low-density a-InGaZnO4 (ρ = 5.24 g/cm³), Zn atom (bonded to 4 O; 2.36 Å from the defect) at interstitial H (charge -1; as a hydroxyl; nearest metals Zn at 2.4 Å, Zn at 2.4 Å, Ga at 2.6 Å, In at 2.9 Å and In at 3.5 Å) / r2SCAN (remark: such values missed their lab check; a learned potential made the glass; it may ionize in a larger cell; metals trap two of the electrons, and in HSE06 such forms are almost never as stable as charge +1) / quadrupole coupling C_Q of ⁶⁷Zn: -10.7 MHz / field-gradient asymmetry η: 0.80